DFT results

Compound; Space group; Theory; Result
RbAg3Au2; P6/mmm; r2SCAN meta-GGA; "phonon-limited electrical resistivity at room temperature in the lowest-resistivity direction 4.74 μΩ·cm; ratio of the largest to the smallest principal resistivity 3.14; phonon-limited resistivity at 77 K from the Ziman formula (r2SCAN) 1.96 μΩ·cm; temperature coefficient of the phonon-limited resistivity at room temperature in r2SCAN 0.340 % per K; Drude relaxation time at room temperature (r2SCAN) 17.8 fs; Drude plasma frequency calculated with r2SCAN 5.63 eV"
CdMn4S5; I4/m; r2SCAN meta-GGA; volume per atom 18 Å^3/atom